| formula | space group | system | theory | remark | formation energy relative to that of O's most stable site (extreme Co-rich limit, where a native defect costs no energy) [eV] |
|---|---|---|---|---|---|
| CoSi$_2$ (cobalt disilicide) | Fm$\bar{3}$m | off-center O on the Si site | DFT (r2SCAN) | not checked against measurements | 1.68 |